{"formula": "La8As3P3N", "sg": "R-3m", "case": "neutral arsenic-on-phosphorus antisite (As_P), 30-atom host supercell", "xc": "DFT (r2SCAN)", "mean outward shift of the defect site's first shell of neighbours [Å]": 0.032, "largest shift of a host atom [Å]": 0.032}
{"formula": "NdTl3", "sg": "Pm-3m", "case": "neutral neodymium vacancy (V_Nd), 32-atom host supercell", "xc": "DFT (PBEsol)", "mean outward shift of the defect site's first shell of neighbours [Å]": -0.076, "largest shift of a host atom [Å]": 0.076}
{"formula": "La3ZnO", "sg": "Imma", "case": "neutral O vacancy, 30-atom cell", "xc": "DFT (r2SCAN)", "mean outward shift of the defect site's first shell of neighbours [Å]": 0.043, "largest shift of a host atom [Å]": 0.228}
{"formula": "CeCuAl", "sg": "P-62m", "case": "neutral copper vacancy (V_Cu) (next to 3 Al and 6 Ce), 27-atom host supercell", "xc": "DFT (PBEsol)", "mean outward shift of the defect site's first shell of neighbours [Å]": -0.066, "largest shift of a host atom [Å]": 0.255}
{"formula": "MnCoAl12", "sg": "Amm2", "case": "neutral aluminum vacancy (V_Al) (next to 10 Al and 1 Mn), 42-atom host supercell", "xc": "DFT (r2SCAN)", "mean outward shift of the defect site's first shell of neighbours [Å]": -0.095, "largest shift of a host atom [Å]": 0.329}
{"formula": "ZnGa5O8", "sg": "I-4m2", "case": "neutral gallium vacancy (V_Ga) (6-fold site), 28-atom host supercell", "xc": "DFT (r2SCAN)", "mean outward shift of the defect site's first shell of neighbours [Å]": 0.197, "largest shift of a host atom [Å]": 0.246}
{"formula": "Ag2SiTe3", "sg": "P21/c", "case": "neutral silver vacancy (V_Ag) (site 1 of 2), 24-atom host supercell", "xc": "DFT (PBEsol)", "mean outward shift of the defect site's first shell of neighbours [Å]": -0.156, "largest shift of a host atom [Å]": 0.287}
{"formula": "Pt5PdTe12", "sg": "C2/m", "case": "neutral platinum vacancy (V_Pt) (site 2 of 3), 36-atom host supercell", "xc": "r2SCAN+D3(BJ)", "mean outward shift of the defect site's first shell of neighbours [Å]": 0.053, "largest shift of a host atom [Å]": 0.102}